Simulation summary

r2SCAN+rVV10 run on NaPrSe2 (R-3m) finished: ⟨q_Bader⟩(Na) = 0.86 e, ⟨q_Bader⟩(Pr) = 1.89 e, ⟨q_Bader⟩(Se) = -1.37 e
r2SCAN+rVV10 run on Sb3As (Pmm2) finished: interband imaginary permittivity ε″ at 3 eV = 14, interband imaginary permittivity ε″ at 5 eV = 5.1
DFT (r2SCAN) run on Sr2YNbO6 (C2/m) finished: G = 71.0 GPa, Young's modulus (Y) = 184 GPa, Poisson's ratio ν = 0.29, crystallographic density Dx = 5.32 g/cm^3, bulk modulus −V(∂P/∂V) = 147 GPa, universal anisotropy = 0.31
DFT (r2SCAN) run on YZn2Sn (P4/mmm) finished: interband imaginary permittivity ε″ at 3 eV = 11, interband imaginary permittivity ε″ at 5 eV = 7.8
r2SCAN shifted to the HSE06 gap with spin–orbit coupling run on BaPb3Br4F4 (P4mm) finished: n∞ = 2.13, ε∞ = 4.53, index of refraction n for 589 nm light = 2.22, Δn (long-wavelength limit) = 0.124, refractive-index anisotropy at 589 nm = 0.151, V-number = 16
DFT (r2SCAN) run on Ru2AuGa3 (P4/mmm) finished: Ru 4d projected DOS at the Fermi level (states/eV per Ru atom) = 0.36, Au 5d projected DOS at the Fermi level (states/eV per Au atom) = 0.083, Ga 4s projected DOS at the Fermi level (states/eV per Ga atom) = 0.069, Ga 4p projected DOS at the Fermi level (states/eV per Ga atom) = 0.14
DFT (r2SCAN) run on Y5Au2Sn (I4/mcm) finished: Vzz(Sn) = -5.47 ×10²¹ V/m², EFG asymmetry parameter η at the Sn site = 0.00
DFT (r2SCAN) run on Ca2Pd4Ga5 (Fmmm) finished: Vzz(Ca) = 3.79 ×10²¹ V/m², EFG asymmetry parameter η at the Ca site = 0.13, modulus of the calcium nuclear quadrupole coupling e²Qq/h = 3.73 MHz, highest Ca NQR frequency = 0.799 MHz, Vzz(Pd) = -2.23 ×10²¹ V/m², EFG asymmetry parameter η at the Pd site = 0.99
DFT (r2SCAN) run on Cu2Ag3Zn4 (C2/m) finished: Fermi-level density of states = 0.23 per eV per atom
DFT (r2SCAN) run on AgS2O6F2 (P21/c) finished: me* = 9.50 m_e
DFT (r2SCAN) run on La2AuAl (P21/m) finished: ⟨q_Bader⟩(La) = 1.23 e, ⟨q_Bader⟩(Au) = -2.32 e, ⟨q_Bader⟩(Al) = -0.14 e
DFT (r2SCAN) run on Li4PaSe4 (C2/m) finished: minimum lithium–selenium bond distance d_min = 2.55 Å, minimum protactinium–selenium bond distance d_min = 2.85 Å
DFT (r2SCAN) run on NbAl (P4/mmm) finished: worst-axis resistivity scaling figure of merit ρ0 × λ = 11.5 ×10⁻¹⁶ Ω m²
r2SCAN+rVV10 run on Rb2TeSe2 (Cmc21) finished: cell volume per atom = 34.5 Å3/atom
DFT (r2SCAN) run on V12NiPt3 (Pmmm) finished: Fermi-level density of states = 1.06 per eV per atom
hybrid DFT (HSE06) run on rocksalt AgCl finished: theoretical smallest direct gap = 4.53 eV, theoretical band gap with SOC = 2.36 eV; vs measured: smallest direct gap = 5.15 eV (single crystal, direct transition at zone centre), band gap = 3.2 eV (indirect)